## LaAuAl (Pnma)
DFT (r2SCAN) results
γ (most stable face and termination): 0.82 J/m^2
work function of the most stable termination of the lowest-energy surface: 2.56 eV

## Au2OZr6 (No. 139)
DFT-PBE results
γ (most stable face and termination): 1.30 J/m^2

## antiperovskite InLu3N (No. 221)
r²SCAN+rVV10 results
γ (most stable face and termination): 1.10 J/m^2
work function of the most stable termination of the lowest-energy surface: 3.40 eV

## Ba2Rh5B4 (Fmmm)
DFT (r2SCAN) results
γ (most stable face and termination): 0.56 J/m^2

## ordered Cs0.5Li1.5Pt3 (No. 189)
DFT (r2SCAN) results
γ (most stable face and termination): 0.19 J/m^2
work function of the most stable termination of the lowest-energy surface: 2.07 eV

## LaRhTi (No. 129)
DFT (r2SCAN) results
γ (most stable face and termination): 0.73 J/m^2
work function of the most stable termination of the lowest-energy surface: 2.50 eV

## CaS2Y (No. 129)
DFT (r2SCAN) results
γ (most stable face and termination): 0.48 J/m^2

## AcS2Y (No. 166)
DFT (r2SCAN) results
γ (most stable face and termination): 0.65 J/m^2
work function of the most stable termination of the lowest-energy surface: 1.98 eV